1. amorphous Ga-Zn mixed oxide with a molar Ga-to-Zn ratio of 1:2, O atom (neighbours Zn at 1.83 Å (which has 3 O), Zn at 1.87 Å (4 O), Zn at 1.90 Å (3 O); 3.05 Å from the defect) at an O vacancy (charge +1; the missing O was bonded to 1 Ga and 3 Zn; nearest metals Zn at 1.6 Å, Zn at 1.9 Å, Zn at 2.2 Å, Ga at 3.2 Å and Zn at 3.2 Å): HSE06 on r²SCAN geometries (remark: a learned potential made the glass; this form is never the stable one in HSE06) local s spin magnetization inside the PAW sphere 0.008 electrons, p component of the local spin magnetization in the PAW sphere 0.052 electrons
2. amorphous Ga-Zn oxide (Ga:Zn = 5:1), Ga atom (neighbours O at 1.82, 1.83 and 1.84 Å; nearest metal Ga at 2.80 Å; 1.68 Å from the defect) at an O vacancy holding one H (charge 0; as H on metal; the missing O was bonded to 2 Ga and 1 Zn; nearest metals Ga at 1.7 Å, Ga at 1.8 Å, Zn at 2.4 Å, Ga at 2.9 Å and Ga at 3.1 Å): HSE06 on r²SCAN geometries (remark: a learned potential made the glass; this form is never the stable one in HSE06) local s spin magnetization inside the PAW sphere 0.030 electrons, p component of the local spin magnetization in the PAW sphere 0.073 electrons, l = 2 spin population in the atom's PAW augmentation sphere 0.022 electrons
3. amorphous In-Ga-Zn-O (In:Ga:Zn = 1:2:1), Zn atom (neighbours O at 1.84, 1.92 and 1.93 Å; nearest metal Ga at 3.06 Å; 2.03 Å from the defect) at an O vacancy (charge +1; the missing O was bonded to 1 In, 1 Ga and 1 Zn; nearest metals Ga at 1.9 Å, Zn at 2.0 Å, In at 2.9 Å, Ga at 3.1 Å and Ga at 3.2 Å): LAK on r²SCAN geometries (remark: a learned potential made the glass; this form is never the stable one in HSE06) local s spin magnetization inside the PAW sphere 0.007 electrons, p component of the local spin magnetization in the PAW sphere 0.023 electrons, l = 2 spin population in the atom's PAW augmentation sphere 0.017 electrons
4. amorphous In-Ga-Zn oxide (In:Ga:Zn = 2:3:1), O atom (neighbours Ga at 1.87 Å (which has 3 O), Ga at 1.87 Å (4 O), Ga at 1.96 Å (4 O); 3.08 Å from the defect) at an O vacancy (charge +1; the missing O was bonded to 2 In and 2 Ga; nearest metals Ga at 1.8 Å, Ga at 2.1 Å, In at 2.2 Å, In at 2.5 Å and Zn at 3.3 Å): LAK on r²SCAN geometries (remark: a learned potential made the glass; this form is never the stable one in HSE06) local s spin magnetization inside the PAW sphere 0.006 electrons, p component of the local spin magnetization in the PAW sphere 0.038 electrons
5. amorphous In-Ga-Zn-O (In:Ga:Zn = 2:1:1), In atom (neighbours O at 2.08, 2.13, 2.16, 2.19 and 2.19 Å; nearest metal Zn at 3.12 Å; 4.81 Å from the defect) at an O vacancy (charge +1; the missing O was bonded to 1 In and 2 Ga; nearest metals Ga at 1.8 Å, In at 2.0 Å, Ga at 2.2 Å, Zn at 3.4 Å and In at 3.6 Å): HSE06 on r²SCAN geometries (remark: a learned potential made the glass; this form is never the stable one in HSE06) local s spin magnetization inside the PAW sphere 0.004 electrons, p component of the local spin magnetization in the PAW sphere 0.002 electrons, l = 2 spin population in the atom's PAW augmentation sphere 0.000 electrons
6. amorphous InGaZnO4 of low density (4.75 g/cm³), O atom (neighbours Ga at 1.84 Å (which has 4 O), In at 2.16 Å (3 O), In at 2.19 Å (6 O); 2.89 Å from the defect) at an O vacancy (charge +1; the missing O was bonded to 2 In and 1 Zn; nearest metals In at 2.1 Å, Zn at 2.5 Å, In at 2.5 Å, Ga at 3.1 Å and Ga at 3.6 Å): LAK on r²SCAN geometries (remark: a learned potential made the glass; this form is never the stable one in HSE06) local s spin magnetization inside the PAW sphere 0.011 electrons, p component of the local spin magnetization in the PAW sphere 0.058 electrons
7. amorphous In-Ga-Zn oxide (In:Ga:Zn = 4:1:1), In atom (neighbours O at 2.10, 2.12 and 2.17 Å; nearest metal Zn at 2.98 Å; 1.53 Å from the defect) with the most spin in its sphere at an O vacancy (charge +1; the missing O was bonded to 2 In and 1 Ga; nearest metals In at 1.5 Å, Ga at 2.6 Å, In at 2.7 Å, Zn at 3.2 Å and In at 4.7 Å): DFT (r2SCAN) (remark: a learned potential made the glass; this form is never the stable one in HSE06) local s spin magnetization inside the PAW sphere 0.198 electrons, p component of the local spin magnetization in the PAW sphere 0.108 electrons, l = 2 spin population in the atom's PAW augmentation sphere -0.006 electrons
8. amorphous In-Ga-Zn-O (In:Ga:Zn = 3:1:2), Zn atom (neighbours O at 1.93, 1.99, 2.02 and 2.10 Å; H at 1.90 Å; nearest metal Zn at 2.89 Å; 1.9 Å from the defect) at interstitial H (charge 0; as H on metal; nearest metals Zn at 1.7 Å, Zn at 1.9 Å, In at 2.7 Å, Ga at 3.1 Å and In at 3.3 Å): DFT (r2SCAN) (remark: a learned potential made the glass; the structure isn't a minimum in HSE06; this form is never the stable one in HSE06) local s spin magnetization inside the PAW sphere -0.008 electrons, p component of the local spin magnetization in the PAW sphere 0.000 electrons, l = 2 spin population in the atom's PAW augmentation sphere 0.040 electrons
9. amorphous In-Zn mixed oxide with a molar In-to-Zn ratio of 1:3, O atom (neighbours Zn at 2.01 Å (which has 4 O), Zn at 2.03 Å (4 O), Zn at 2.06 Å (5 O), In at 2.24 Å (4 O), Zn at 2.29 Å (5 O); 3.38 Å from the defect) at an O vacancy (charge +1; the missing O was bonded to 2 In and 2 Zn; nearest metals In at 1.8 Å, Zn at 2.3 Å, In at 2.6 Å, Zn at 3.2 Å and Zn at 3.3 Å): DFT (r2SCAN) (remark: a learned potential made the glass; it may ionize in a larger cell; this form is never the stable one in HSE06) local s spin magnetization inside the PAW sphere 0.004 electrons, p component of the local spin magnetization in the PAW sphere 0.035 electrons
10. amorphous In-Ga-Zn-O (In:Ga:Zn = 2:1:2), In atom (neighbours O at 2.08, 2.09, 2.10 and 2.10 Å; nearest metal Zn at 3.19 Å; 4.7 Å from the defect) at an O vacancy (charge +1; the missing O was bonded to 1 In, 1 Ga and 1 Zn; nearest metals Ga at 1.7 Å, Zn at 2.0 Å, In at 2.1 Å, In at 3.3 Å and Zn at 3.4 Å): DFT (r2SCAN) (remark: a learned potential made the glass; the structure isn't a minimum in HSE06; this form is never the stable one in HSE06) local s spin magnetization inside the PAW sphere 0.002 electrons, p component of the local spin magnetization in the PAW sphere 0.001 electrons, l = 2 spin population in the atom's PAW augmentation sphere 0.001 electrons
11. amorphous In-Ga-Zn-O (In:Ga:Zn = 5:1:6), H atom (neighbours Zn at 1.60 Å (which has 3 O), Zn at 1.69 Å (4 O); nearest O at 2.27 and 2.57 Å) at an O vacancy holding one H (charge 0; as H on metal; the missing O was bonded to 2 In and 2 Zn; nearest metals In at 1.8 Å, In at 2.0 Å, In at 2.5 Å, Zn at 2.5 Å and Zn at 2.8 Å): LAK on r²SCAN geometries (remark: a learned potential made the glass; it may ionize in a larger cell; this form is never the stable one in HSE06) local s spin magnetization inside the PAW sphere 0.016 electrons
12. amorphous In-Ga-Zn-O (In:Ga:Zn = 10:1:1), Zn atom (neighbours O at 2.00, 2.02, 2.03, 2.10 and 2.17 Å; H at 1.83 Å; nearest metal Ga at 2.75 Å; 1.83 Å from the defect) at interstitial H (charge 0; as H on metal; nearest metals Zn at 1.8 Å, In at 2.4 Å, Ga at 2.7 Å, In at 3.0 Å and Ga at 3.1 Å): DFT (r2SCAN) (remark: a learned potential made the glass; this form is never the stable one in HSE06) local s spin magnetization inside the PAW sphere -0.007 electrons, p component of the local spin magnetization in the PAW sphere 0.000 electrons, l = 2 spin population in the atom's PAW augmentation sphere 0.053 electrons
13. amorphous In-Ga-Zn-O (In:Ga:Zn = 3:2:1), Zn atom (neighbours O at 1.94, 2.04, 2.10 and 2.10 Å; nearest metal Ga at 2.81 Å; 3.31 Å from the defect) at an O vacancy holding one H (charge 0; as H on metal; the missing O was bonded to 2 In and 1 Ga; nearest metals Ga at 1.9 Å, In at 2.0 Å, In at 2.3 Å, Ga at 3.3 Å and Zn at 3.4 Å): DFT (r2SCAN) (remark: a learned potential made the glass; it may ionize in a larger cell; this form is never the stable one in HSE06) local s spin magnetization inside the PAW sphere 0.012 electrons, p component of the local spin magnetization in the PAW sphere 0.016 electrons, l = 2 spin population in the atom's PAW augmentation sphere 0.019 electrons
14. amorphous In-Ga-Zn-O (In:Ga:Zn = 1:1:4), Zn atom (neighbours O at 1.90, 1.91 and 1.98 Å; nearest metal Zn at 2.86 Å; 2.0 Å from the defect) at an O vacancy (charge +1; the missing O was bonded to 4 Zn; nearest metals Zn at 1.8 Å, Zn at 1.9 Å, Zn at 2.0 Å, Zn at 2.3 Å and Ga at 3.5 Å): HSE06 on r²SCAN geometries (remark: a learned potential made the glass; this form is never the stable one in HSE06) local s spin magnetization inside the PAW sphere 0.008 electrons, p component of the local spin magnetization in the PAW sphere 0.025 electrons, l = 2 spin population in the atom's PAW augmentation sphere 0.011 electrons
15. amorphous In-Ga-Zn-O (In:Ga:Zn = 2:1:3), In atom (neighbours O at 2.05, 2.13, 2.20 and 2.20 Å; nearest metal Zn at 3.18 Å; 3.45 Å from the defect) with the most spin in its sphere at an O vacancy holding one H (charge 0; as H on metal; the missing O was bonded to 2 In and 1 Zn; nearest metals Zn at 1.8 Å, In at 2.1 Å, In at 2.3 Å, In at 3.4 Å and Zn at 3.4 Å): HSE06 on r²SCAN geometries (remark: a learned potential made the glass; it may ionize in a larger cell; this form is never the stable one in HSE06) local s spin magnetization inside the PAW sphere 0.063 electrons, p component of the local spin magnetization in the PAW sphere 0.053 electrons, l = 2 spin population in the atom's PAW augmentation sphere 0.013 electrons
16. amorphous In-Ga mixed oxide with a molar In-to-Ga ratio of 1:2, O atom (neighbours Ga at 1.88 Å (which has 4 O), Ga at 2.08 Å (5 O), In at 2.22 Å (5 O), In at 2.35 Å (6 O); 2.41 Å from the defect) at an O vacancy (charge +1; the missing O was bonded to 1 In and 2 Ga; nearest metals Ga at 1.5 Å, Ga at 1.9 Å, In at 2.4 Å, Ga at 3.5 Å and Ga at 3.5 Å): HSE06 on r²SCAN geometries (remark: a learned potential made the glass; this form is never the stable one in HSE06) local s spin magnetization inside the PAW sphere 0.005 electrons, p component of the local spin magnetization in the PAW sphere 0.059 electrons
17. amorphous In2O3 (a-In2O3), In atom (neighbours O at 2.01, 2.07, 2.09, 2.13 and 2.61 Å; nearest metal In at 3.33 Å; 2.3 Å from the defect) at an O vacancy (charge +1; the missing O was bonded to 4 In; nearest metals In at 1.9 Å, In at 2.2 Å, In at 2.3 Å, In at 2.6 Å and In at 3.6 Å): DFT (r2SCAN) (remark: a learned potential made the glass; it may ionize in a larger cell; this form is never the stable one in HSE06) local s spin magnetization inside the PAW sphere 0.005 electrons, p component of the local spin magnetization in the PAW sphere 0.002 electrons, l = 2 spin population in the atom's PAW augmentation sphere 0.002 electrons
18. amorphous In-Zn oxide (In:Zn = 1:5), Zn atom (neighbours O at 1.91, 1.95 and 1.96 Å; H at 1.73 Å; nearest metal Zn at 2.97 Å; 1.73 Å from the defect) at interstitial H (charge 0; as H on metal; nearest metals Zn at 1.7 Å, Zn at 1.7 Å, Zn at 2.4 Å, Zn at 2.7 Å and Zn at 2.8 Å): LAK on r²SCAN geometries (remark: a learned potential made the glass; this form is never the stable one in HSE06) local s spin magnetization inside the PAW sphere -0.006 electrons, p component of the local spin magnetization in the PAW sphere 0.011 electrons, l = 2 spin population in the atom's PAW augmentation sphere 0.049 electrons
19. amorphous Ga-Zn mixed oxide with a molar Ga-to-Zn ratio of 1:5, O atom (neighbours Zn at 1.98 Å (which has 5 O), Zn at 2.00 Å (4 O), Zn at 2.01 Å (4 O), Zn at 2.01 Å (4 O); 2.49 Å from the defect) at interstitial H (charge 0; as H on metal; nearest metals Zn at 1.8 Å, Zn at 1.8 Å, Zn at 2.7 Å, Zn at 2.9 Å and Zn at 2.9 Å): DFT (r2SCAN) (remark: a learned potential made the glass; this form is never the stable one in HSE06) local s spin magnetization inside the PAW sphere 0.004 electrons, p component of the local spin magnetization in the PAW sphere 0.108 electrons
20. amorphous In-Ga-Zn-O (In:Ga:Zn = 1:3:2), Ga atom (neighbours O at 1.80, 1.87 and 1.90 Å; H at 1.64 Å; nearest metal Ga at 2.98 Å; 1.64 Å from the defect) at an O vacancy holding one H (charge 0; as H on metal; the missing O was bonded to 3 Ga; nearest metals Ga at 1.8 Å, Ga at 1.8 Å, Ga at 2.0 Å, Ga at 3.5 Å and Zn at 3.5 Å): HSE06 on r²SCAN geometries (remark: a learned potential made the glass; it may ionize in a larger cell; this form is never the stable one in HSE06) local s spin magnetization inside the PAW sphere 0.045 electrons, p component of the local spin magnetization in the PAW sphere 0.055 electrons, l = 2 spin population in the atom's PAW augmentation sphere 0.008 electrons
21. amorphous In-Ga-Zn-O (In:Ga:Zn = 1:3:6), Zn atom (neighbours O at 1.94, 1.96, 1.99 and 2.03 Å; H at 1.81 Å; nearest metal Zn at 2.84 Å; 1.81 Å from the defect) at interstitial H (charge 0; as H on metal; nearest metals Zn at 1.8 Å, Zn at 2.4 Å, Ga at 2.7 Å, Ga at 2.8 Å and In at 3.3 Å): DFT (r2SCAN) (remark: a learned potential made the glass; the structure isn't a minimum in HSE06; this form is never the stable one in HSE06) local s spin magnetization inside the PAW sphere -0.011 electrons, p component of the local spin magnetization in the PAW sphere 0.000 electrons, l = 2 spin population in the atom's PAW augmentation sphere 0.071 electrons
22. amorphous In-Zn mixed oxide with a molar In-to-Zn ratio of 2:1, Zn atom (neighbours O at 1.92, 1.97 and 2.07 Å; nearest metal Zn at 2.70 Å; 1.84 Å from the defect) at an O vacancy (charge +1; the missing O was bonded to 1 In and 2 Zn; nearest metals Zn at 1.8 Å, In at 2.1 Å, Zn at 2.5 Å, In at 3.5 Å and In at 3.5 Å): HSE06 on r²SCAN geometries (remark: a learned potential made the glass; this form is never the stable one in HSE06) local s spin magnetization inside the PAW sphere 0.042 electrons, p component of the local spin magnetization in the PAW sphere 0.053 electrons, l = 2 spin population in the atom's PAW augmentation sphere 0.009 electrons
23. amorphous In-Ga-Zn-O (In:Ga:Zn = 3:1:1), In atom (neighbours O at 2.07, 2.07, 2.08, 2.24 and 2.37 Å; nearest metal Zn at 3.10 Å; 3.65 Å from the defect) at an O vacancy (charge +1; the missing O was bonded to 2 In and 1 Zn; nearest metals In at 1.5 Å, In at 2.5 Å, Zn at 2.7 Å, Ga at 3.2 Å and In at 3.5 Å): DFT (r2SCAN) (remark: a learned potential made the glass; this form is never the stable one in HSE06) local s spin magnetization inside the PAW sphere 0.003 electrons, p component of the local spin magnetization in the PAW sphere 0.002 electrons, l = 2 spin population in the atom's PAW augmentation sphere 0.000 electrons
24. amorphous In-Zn mixed oxide with a molar In-to-Zn ratio of 1:1, Zn atom (neighbours O at 1.94, 1.95, 1.97 and 2.03 Å; nearest metal Zn at 2.82 Å; 4.09 Å from the defect) at interstitial H (charge 0; as H on metal; nearest metals Zn at 1.7 Å, In at 2.1 Å, Zn at 2.4 Å, Zn at 2.9 Å and In at 3.0 Å): LAK on r²SCAN geometries (remark: a learned potential made the glass; the structure isn't a minimum in HSE06; this form is never the stable one in HSE06) local s spin magnetization inside the PAW sphere 0.000 electrons, p component of the local spin magnetization in the PAW sphere 0.004 electrons, l = 2 spin population in the atom's PAW augmentation sphere 0.009 electrons
25. amorphous In-Ga-Zn-O (In:Ga:Zn = 1:4:1), O atom (neighbours Ga at 1.78 Å (which has 3 O), Ga at 1.90 Å (5 O), In at 2.20 Å (5 O); 2.95 Å from the defect) at an O vacancy (charge +1; the missing O was bonded to 1 In and 2 Ga; nearest metals Ga at 1.5 Å, Ga at 1.8 Å, In at 2.2 Å, Ga at 3.4 Å and In at 3.4 Å): LAK on r²SCAN geometries (remark: a learned potential made the glass; this form is never the stable one in HSE06) local s spin magnetization inside the PAW sphere 0.004 electrons, p component of the local spin magnetization in the PAW sphere 0.076 electrons
26. amorphous Ga-Zn mixed oxide with a molar Ga-to-Zn ratio of 2:1, Ga atom (neighbours O at 1.80, 1.82, 1.87 and 1.91 Å; nearest metal Ga at 3.20 Å; 4.25 Å from the defect) at an O vacancy (charge +1; the missing O was bonded to 2 Ga and 1 Zn; nearest metals Zn at 1.9 Å, Ga at 1.9 Å, Ga at 2.5 Å, Ga at 3.1 Å and Ga at 3.2 Å): LAK on r²SCAN geometries (remark: a learned potential made the glass; this form is never the stable one in HSE06) local s spin magnetization inside the PAW sphere 0.003 electrons, p component of the local spin magnetization in the PAW sphere 0.004 electrons, l = 2 spin population in the atom's PAW augmentation sphere 0.001 electrons
27. amorphous In-Ga mixed oxide with a molar In-to-Ga ratio of 1:5, H atom (neighbours Ga at 1.68 Å (which has 4 O), In at 2.00 Å (5 O); nearest O at 2.52 and 2.54 Å; H at 2.20 Å) at an O vacancy holding two H (charge +1; as two H on metals; the missing O was bonded to 1 In and 3 Ga; nearest metals Ga at 2.1 Å, Ga at 2.3 Å, In at 2.3 Å, Ga at 2.9 Å and In at 3.6 Å): DFT (r2SCAN) (remark: a learned potential made the glass; the structure isn't a minimum in HSE06; this form is never the stable one in HSE06) local s spin magnetization inside the PAW sphere 0.019 electrons
28. amorphous Ga-Zn mixed oxide with a molar Ga-to-Zn ratio of 1:1, Zn atom (neighbours O at 1.87, 1.89 and 2.02 Å; H at 1.90 Å; nearest metal Zn at 2.74 Å; 1.9 Å from the defect) at interstitial H (charge 0; as H on metal; nearest metals Zn at 1.8 Å, Zn at 1.9 Å, Zn at 2.2 Å, Zn at 2.6 Å and Zn at 2.8 Å): DFT (r2SCAN) (remark: a learned potential made the glass; the structure isn't a minimum in HSE06; this form is never the stable one in HSE06) local s spin magnetization inside the PAW sphere -0.009 electrons, p component of the local spin magnetization in the PAW sphere 0.007 electrons, l = 2 spin population in the atom's PAW augmentation sphere 0.043 electrons
29. amorphous In-Ga-Zn oxide (In:Ga:Zn = 4:2:3), Ga atom (neighbours O at 1.80, 1.80 and 1.86 Å; nearest metal Ga at 3.04 Å; 1.74 Å from the defect) at an O vacancy (charge +1; the missing O was bonded to 2 In and 1 Ga; nearest metals Ga at 1.7 Å, In at 2.0 Å, In at 2.1 Å, In at 3.1 Å and Ga at 3.2 Å): HSE06 on r²SCAN geometries (remark: a learned potential made the glass; this form is never the stable one in HSE06) local s spin magnetization inside the PAW sphere 0.030 electrons, p component of the local spin magnetization in the PAW sphere 0.045 electrons, l = 2 spin population in the atom's PAW augmentation sphere 0.010 electrons